Calculated properties

With HSE06 hybrid DFT, we obtain for an Al atom (bonded to 4 O at 1.74 to 1.85 Å; 3.2 Å from the defect's centre; 1.0 Å into the amorphous Al2O3 from the interface) at an O vacancy with added H (charge +3; 0.4 Å into the amorphous InGaZnO4 from the interface) in a stack of amorphous Al2O3 on amorphous InGaZnO4 (remark: one small model of the interface; includes a wider rearrangement of the stack; an unsure alignment; atoms move off their sites; the passivant doesn't stay bonded at the defect) an IAO atomic charge of aluminum in the electronic ground state of 1.32 e. Calculations on an Al atom (bonded to 5 O at 1.75 to 2.08 Å; bonded to the added O; 2.1 Å into the amorphous Al2O3 from the interface) at interstitial O (charge -2; 0.3 Å into the amorphous Al2O3 from the interface) in a stack of all-amorphous Al₂O₃-on-InGaZn₄O₇ stack with HSE06 hybrid DFT (remark: one small model of the interface; includes a wider rearrangement of the stack; atoms move off their sites) yield an IAO atomic charge of aluminum in the electronic ground state of 1.32 e.